DFT results

HSE06 hybrid DFT predicts that LiBeCO3F (space group Cc) has a mean atomic volume of 11.8 Å3/atom. HSE06 hybrid DFT predicts that Pb2ThF8 (space group P4/mmm) has a computed smallest direct gap of 6.12 eV, a density ρ of 6.10 g/cm³ and a signed distance to the hull of all other phases (positive above) of 181 meV/atom. r2SCAN+rVV10 gives TiKF3 (space group Pm-3m) a largest atomic magnetic moment of 1.33 Bohr magnetons, a magnetization of 0.00 T and an energy advantage of parallel spin alignment over the best alternative arrangement of -12.3 meV per magnetic atom. LAK gives Mg3K2SiP4 (space group C222) a computed band gap of 1.88 eV. r2SCAN meta-GGA predicts that V3C2 (space group Cmcm) has an E_f of -0.59 eV per atom. r2SCAN meta-GGA predicts that calcium metagermanate (space group R-3c) has an E_f of -2.46 eV per atom. Measurements on CaGeO3 (triclinic, P-1) find a formation enthalpy of -1285.3 kJ/mol (298 K). DFT (PBE) predicts that Ta2Hf3Mg2O13 (space group C2/m) has a magnetic moment per atom of 0.00 μ_B/atom. r2SCAN meta-GGA gives Ga2Co3Ge (space group Cmmm) an E_f of -0.11 eV per atom. DFT (PBE) predicts that Os2Fe2CaB4 (space group P-4) has a density ρ of 9.12 g/cm³, a cohesive energy of 6.28 eV per atom and a DOS(EF) of 0.30 per eV per atom. r2SCAN+rVV10 gives Bi8Mg9 (space group R3m) a magnetic moment per atom of 0.00 μ_B/atom. r2SCAN meta-GGA gives Ba2NiFeO6 (space group R-3m) a density ρ of 6.37 g/cm³, a signed distance to the hull of all other phases (positive above) of 4 meV/atom and a cohesive energy of 5.15 eV per atom. r2SCAN meta-GGA predicts that RuNbP (space group Pnma) has a magnetic moment per atom of 0.00 μ_B/atom. r2SCAN+U gives FeOF (space group P31m) a density ρ of 4.63 g/cm³. In experiments on FeOF (rutile, P42/mnm), the density is 4.58 g/cm³ (X-ray density, X-ray cell). HSE06+D3 gives Sc2BiKSe6 (space group Cm) a mean atomic volume of 25.8 Å3/atom. r2SCAN+rVV10 predicts that Ca3Mn6NiAs6 (space group P1) has an E_f of -0.80 eV per atom. r2SCAN+U gives CrTlCs2F6 (space group Fm-3m) (remark: the magnetic order is undecided) a magnetic moment per atom of 0.00 μ_B/atom. r2SCAN meta-GGA gives W3NbB4 (space group P4/mmm) a shear modulus of 182 GPa and a Young's modulus of elasticity of 453 GPa. HSE06 hybrid DFT gives CaP4 (space group P21/c) a computed band gap of 1.09 eV. r2SCAN meta-GGA gives TiNbC2 (space group P4/mmm) a mean atomic volume of 10.7 Å3/atom. r2SCAN+U+rVV10 gives Fe3Tl3O2Cl8 (space group Fmm2) (remark: the magnetic order is undecided) a largest atomic magnetic moment of 3.59 Bohr magnetons, a magnetization of 0.14 T and an energy advantage of parallel spin alignment over the best alternative arrangement of -190 meV per magnetic atom. DFT (PBE) gives Pd3La4Sb8 (space group P-42m) a magnetic moment per atom of 0.00 μ_B/atom. HSE06 hybrid DFT predicts that HgCl (space group C2/c) has a computed band gap of 3.01 eV. In the lab, HgCl (I4/mmm) shows a band gap of 3.5 eV. PBE0 predicts that potassium hexafluorobromate (space group R-3) has an E_f of -1.42 eV per atom. r2SCAN+U gives VTiLiO4 (space group C2/m) a density ρ of 3.69 g/cm³ and a signed distance to the hull of all other phases (positive above) of 61 meV/atom.